Calculated properties

r²SCAN+rVV10 predicts that SbNS (P2$_1$/c, #14) has a n(Sb 5s) per atom summed over filled states of 1.8, a DOS-weighted average of E − E$_{VBM}$ over occupied Sb 5s states of -8.33 eV, a n(Sb 5p) per atom summed over filled states of 2.4, a DOS-weighted average of E − E$_{VBM}$ over occupied Sb 5p states of -2.75 eV, a n(N 2p) per atom summed over filled states of 3.0 and a DOS-weighted average of E − E$_{VBM}$ over occupied N 2p states of -6.55 eV. r2SCAN gives Ti$_4$V$_2$Mo$_5$ (P$\bar{1}$, #2) a single-crystal elastic constant C11 of 230 GPa, a single-crystal elastic constant C12 of 134 GPa, a single-crystal elastic constant C13 of 141 GPa, a single-crystal elastic constant C22 of 247 GPa, a single-crystal elastic constant C23 of 148 GPa and a single-crystal elastic constant C33 of 255 GPa.